InGaZnO4 (P2/m), F on O's site next to Li on Zn's site, Ga and Zn ordered in rows, charge +1, spin 1/2, on the O site with 3 In and 1 Zn at a mean 2.12 Å, about Cs symmetry, nucleus: O with 2 Ga at 1.91 to 2.09 Å and 2 Zn at 1.98 to 2.02 Å, 2.69 Å from the atom with the most spin, mean of 2 alike
functional: HSE06
isotropic ¹⁷O hyperfine coupling a: -6.05 MHz
axial ¹⁷O hyperfine coupling b (A∥ = a + 2b): -7.82 MHz
quadrupole coupling eQVzz/h of ¹⁷O: -2.27 MHz
field-gradient asymmetry η: 0.68
net spin on the atom (in its Voronoi cell): 0.041 electrons
net s spin on the atom (in its PAW sphere): 0.001 electrons

reduced-density amorphous SiO₂, one CH4 molecule, at the bottleneck of one simulation cell, within a ring of 9 Si and 9 O, centered 2.62 Å from the nearest atom of the unperturbed glass, shortest contact H···O 2.24 Å
functional: r²SCAN on r²SCAN+rVV10 geometries
remark: not checked against measurements; the glass is a bond-switching model
barrier to permeation (highest point of the easiest path through the glass, relative to the free gas): 0.25 eV
barrier to diffusion (highest point of the easiest path through the glass, relative to the lowest site): 0.35 eV